Calculated properties

compound  symmetry  functional  result
monoclinic Y5Re2O12  C2/m  r²SCAN  electrons per atom (filled shells, Y 4d) 1.2; band centre from the valence band top (filled shells, Y 4d) -4.51 eV; electrons per atom (filled shells, Re 5d) 4.5; band centre from the valence band top (filled shells, Re 5d) -5.13 eV; electrons per atom (filled shells, O 2p) 4.9; band centre from the valence band top (filled shells, O 2p) -4.41 eV
monoclinic W5Mo7  C2/m  r²SCAN  electrons per atom (filled shells, W 5d) 4.8; band centre from the Fermi level (filled shells, W 5d) -3.15 eV; electrons per atom (filled shells, Mo 4d) 5.2; band centre from the Fermi level (filled shells, Mo 4d) -3.05 eV
Ag2InAl2  P4/mbm  r²SCAN  electrons per atom (filled shells, Al 3p) 2.3; band centre from the Fermi level (filled shells, Al 3p) -3.88 eV
tetragonal Ca2NiCoN2  P42/mnm  r²SCAN  electrons per atom (filled shells, Ni 3d) 8.7; band centre from the Fermi level (filled shells, Ni 3d) -2.06 eV; electrons per atom (filled shells, Co 3d) 7.7; band centre from the Fermi level (filled shells, Co 3d) -2.14 eV; electrons per atom (filled shells, N 2p) 4.5; band centre from the Fermi level (filled shells, N 2p) -4.24 eV
PdAlTe4  C2/m  r2SCAN+rVV10  electrons per atom (filled shells, Pd 4d) 9.1; band centre from the Fermi level (filled shells, Pd 4d) -3.72 eV; electrons per atom (filled shells, Al 3p) 2.0; electrons per atom (filled shells, Te 5s) 1.8; band centre from the Fermi level (filled shells, Te 5s) -11.23 eV; electrons per atom (filled shells, Te 5p) 4.2
rhombohedral Sc4CoRu2Ga  R-3m  r²SCAN  electrons per atom (filled shells, Ga 4s) 1.2; band centre from the Fermi level (filled shells, Ga 4s) -6.79 eV; electrons per atom (filled shells, Ga 4p) 2.6; band centre from the Fermi level (filled shells, Ga 4p) -2.35 eV
rhombohedral GdNiAl4Ge2  R-3m  r²SCAN  electrons per atom (filled shells, Gd 5d) 2.0; band centre from the Fermi level (filled shells, Gd 5d) -2.78 eV; electrons per atom (filled shells, Gd 4f) 7.1; band centre from the Fermi level (filled shells, Gd 4f) -5.50 eV; electrons per atom (filled shells, Ni 3d) 8.9; band centre from the Fermi level (filled shells, Ni 3d) -2.46 eV
triclinic Ba2Fe(BO3)2  P-1  r2SCAN+U  electrons per atom (filled shells, Ba 5p) 5.9; band centre from the valence band top (filled shells, Ba 5p) -11.96 eV; electrons per atom (filled shells, Fe 3d) 6.2; band centre from the valence band top (filled shells, Fe 3d) -3.38 eV; electrons per atom (filled shells, B 2p) 1.0; band centre from the valence band top (filled shells, B 2p) -5.52 eV
tetragonal Hf2Al3Ge3  P-4m2  r²SCAN  electrons per atom (filled shells, Hf 5d) 3.4; band centre from the Fermi level (filled shells, Hf 5d) -3.21 eV; electrons per atom (filled shells, Al 3p) 2.0; band centre from the Fermi level (filled shells, Al 3p) -4.87 eV; electrons per atom (filled shells, Ge 4s) 1.3; band centre from the Fermi level (filled shells, Ge 4s) -9.09 eV
tetragonal Ag2HgSnTe4  I-42m  r2SCAN+rVV10  electrons per atom (filled shells, Ag 4d) 9.9; band centre from the Fermi level (filled shells, Ag 4d) -4.10 eV; electrons per atom (filled shells, Hg 5d) 10; band centre from the Fermi level (filled shells, Hg 5d) -7.18 eV; electrons per atom (filled shells, Sn 5s) 1.4; band centre from the Fermi level (filled shells, Sn 5s) -8.32 eV
monoclinic Mn2Pd3O8  C2/m  r2SCAN+U  electrons per atom (filled shells, Mn 3d) 5.1; band centre from the valence band top (filled shells, Mn 3d) -2.41 eV; electrons per atom (filled shells, Pd 4d) 7.9; band centre from the valence band top (filled shells, Pd 4d) -4.17 eV; electrons per atom (filled shells, O 2p) 4.9; band centre from the valence band top (filled shells, O 2p) -3.78 eV
rhombohedral RbTbS2  R-3m  r2SCAN+rVV10  electrons per atom (filled shells, Rb 4p) 6.0; band centre from the valence band top (filled shells, Rb 4p) -10.11 eV; electrons per atom (filled shells, Tb 5d) 1.8; electrons per atom (filled shells, S 3p) 4.9; band centre from the valence band top (filled shells, S 3p) -1.40 eV